Computed values

r2SCAN+rVV10 run on rhombohedral CsSnCl3 (cesium tin chloride) (R3m, #160) finished: total magnetic moment per atom = 0.00 Bohr magnetons per atom
r2SCAN+rVV10 run on tetragonal HgTl3Bi (I4mm, #107) finished: total magnetic moment per atom = 0.00 Bohr magnetons per atom